DFT results

DD-PBE0 on HSE06 geometries gives F on O's site next to F on O's site in rutile TiO2 [P42/mnm] (charge 0, spin 1, about C2 symmetry, nucleus: Ti with 6 O at 1.87 to 2.03 Å, 2.87 Å from the atom with the most spin, mean of 2 alike) (remark: not checked against measurements) a ⁴⁷Ti QCC of 22.8 MHz.